We ran HSE on a (010) film of AgAlTe2 (about 9 Å thick ({110} on the underlying cubic axes)) (remark: doubtful: this k-mesh is coarse for a metal) and found that its ionization potential (IP) is 5.27 eV. We ran r²SCAN on a (010) slab of FeP4 (C2221, #20) (10.1 Å film) and found that its ionization potential (IP) is 4.62 eV. We ran r²SCAN+D4 on the (11-20) surface of Hg3S2Se (P3m1) (6.3 Å film) and found that its ionization potential (IP) is 5.64 eV. When the (11-20) surface of YLuO3 (R3c) (5.7 Å film) is calculated with HSE, the ionization potential (IP) is 6.48 eV. When a (100) slab of ordered Cd0.8Hg0.2O (C2/m, #12) (19.3 Å film) is calculated with HSE, the ionization potential (IP) is 5.26 eV. When a (11-20) slab of Zn2Cd2Se3Te (R3m, #160) (4.2 Å film) is calculated with r²SCAN, the ionization potential (IP) is 5.91 eV. We ran r²SCAN on a (010) slab of AlBiTe3 (P21/m, #11) (8.3 Å film) and found that its ionization potential (IP) is 5.35 eV. We ran GGA-PBEsol on a slab model of the (010) surface of ordered Cd0.8Zn0.2S (about 10 Å thick ({110} on the underlying cubic axes), with Se for the outermost S) and found that its ionization potential (IP) is 5.62 eV. When a (100) slab of Ga2InP3 (C2/m, #12) (11.9 Å film) is calculated with MS-B86bl, the ionization potential (IP) is 4.66 eV. We ran GGA-PBEsol on the (11-20) surface of NaYTl2Cl6 (R-3) (15.0 Å film) and found that its ionization potential (IP) is 6.78 eV. We ran HSE12s on a (100) slab of Cd4MgS3Te2 (I-4m2, #119) (8.6 Å film) and found that its ionization potential (IP) is 5.93 eV. We ran r²SCAN on a (110) slab of wurtzite-stannite ZnAg2GeS4 (10.2 Å film) and found that its ionization potential (IP) is 5.78 eV. We ran LDA on the (11-20) surface of NaGeP (P63mc) (10.9 Å film) and found that its ionization potential (IP) is 3.79 eV. When a (100) slab of CrBa2O3F (P4/nmm, #129) (9.8 Å film) is calculated with WC, the ionization potential (IP) is 1.38 eV. We ran LDA on a (100) slab of ordered Sn0.25Ge0.75 (C2, #5) (4.2 Å film, hydrogen-capped) and found that its ionization potential (IP) is 4.94 eV. When a sheet of Zr2Pt3Se10 (C2/m) (1 layer) is calculated with r²SCAN+rVV10, the ionization potential (IP) is 5.60 eV. We ran HSE on a (100) slab of ZnCdMg2O4 (I-42m, #121) (11.8 Å film) and found that its ionization potential (IP) is 6.90 eV. We ran HSE on a 2D sheet of PtSnSe4 (C2/m, #12) (3 layers) and found that its ionization potential (IP) is 5.95 eV. When a (110) slab of BeH2 (I-42d, #122) (13.9 Å film) is calculated with r²SCAN, the ionization potential (IP) is 7.90 eV. When a (100) slab of ordered InP0.5Sb0.5 (C2, #5) (10.9 Å film) is calculated with HSE, the ionization potential (IP) is 5.16 eV. We ran r²SCAN on the (100) surface of CsRb4Br5 (I4/mmm) (9.8 Å film) and found that its ionization potential (IP) is 5.64 eV. When the (100) surface of CuBiS2 (Fdd2) (7.6 Å film) is calculated with MS-PBEl, the ionization potential (IP) is 4.31 eV. We ran mTASK on a (010) slab of Al2GaB2N5 (Imm2, #44) (21.4 Å film) and found that its ionization potential (IP) is 3.54 eV. When a (110) slab of RhKCs2F6 (Fm-3m, #225) (12.7 Å film) is calculated with HSE, the ionization potential (IP) is 5.97 eV.